Simulation summary

r2SCAN meta-GGA predicts that PbSc2GeO6 (space group R3) has a conduction-band effective mass of 0.80 m_e.
DFT (PBEsol) predicts that RbNbS3 (space group Cmc21) has a formation energy from the elements of -1.12 eV per atom.
r2SCAN meta-GGA predicts that Zn2RbCsP2 (space group P-3m1) has a formation energy from the elements of -0.54 eV per atom.
rigid-ion Morse (force field) predicts that Ni2SiO4 (space group Fd-3m) (-1.6% biaxial strain in the (110) plane) has a lowest zone-center optical phonon frequency (negative if imaginary) of 162.2 1/cm.
r2SCAN meta-GGA gives A15 niobium-germanium (ε_[001] = +1.5%, uniaxial) a calculated density of 8.533 g/cm³, a mean nearest-neighbor separation of 2.615 Å, a shortest center-to-vertex distance in the Nb coordination polyhedron of 2.487 Å, a longest Nb bond length in the first coordination shell of 3.206 Å and a mean transverse strain ε_trans of -0.609 %. In experiments on unstrained Nb3Ge (β-W type, Pm-3n), the density is 8.47 g/cm³ (X-ray density).
DFT (PBEsol) gives BaAg3Pb (space group I4mm) a lowest zone-center optical phonon frequency (negative if imaginary) of -31.00 1/cm.
r2SCAN meta-GGA gives NaAu3TiS4 (space group P-43m) a calculated density of 6.237 g/cm³, a mean nearest-neighbor separation of 2.441 Å, a lattice parameter along the a axis of 5.947 Å and a mean Au-site bond distance (CN = 4) of 2.504 Å.
SCAN gives Hg3BeS2Te2 (space group R3m) a theoretical bandgap energy of 0.00 eV.